Simulation summary

PBEsol on r2SCAN+rVV10 geometries predicts that a free-standing (001) film of 6 cation layers cut from antipolar orthorhombic (Pbca) Hf0.5Zr0.5O2 (indexed on a 10.0 × 5.2 × 5.1 Å cell, Hf and Zr in alternate planes, bare, doped with 1 Ti for Hf per 53 Å² cell, dopants in the second cation layer) (remark: the same calculation in r2SCAN+rVV10 missed its lab check; includes a lasting rearrangement of the host) has a titanium segregation energy E_seg (zero at mid-film, negative = more stable) of -0.209 eV per Ti.
one-shot HSE06 on r2SCAN+rVV10 orbitals and geometries predicts that a free-standing (-111) film of 6 cation layers cut from monoclinic (P21/c) ZrO2 (with 2 H2O taken up on each face, doped with 1 Ti for Zr per 44 Å² cell, dopants in the second cation layer) (remark: the same calculation in r2SCAN+rVV10 missed its lab check) has a titanium segregation energy E_seg (zero at mid-film, negative = more stable) of -0.004 eV per Ti.